rev-vdW-DF2 run on surface reaction SiCl₃CH₃_ads → CH₃_ads + SiCl₃_ads at the Ni/Si-terminated (111) surface of NiSi (remark: this method missed its lab check; only an estimate, as no saddle converged) finished: activation barrier from the adsorbed reactant = 1.07 eV, energy of the transition state relative to the gas-phase reactant = 0.62 eV
HSEsol run on indium gallium zinc oxide (InGaZnO₄) [P2/m], F in an interstitial position paired with Al on the Ga site, with its cations ordered, in its lowest form at each charge (remark: the supercell may bias an open shell's anisotropy; not checked against measurements) finished: slope of the formation energy with tensile biaxial strain in the (001) plane (charge 0) = -200 meV/%, slope of the formation energy with tensile strain under uniaxial stress along [100] (charge 0) = -55 meV/%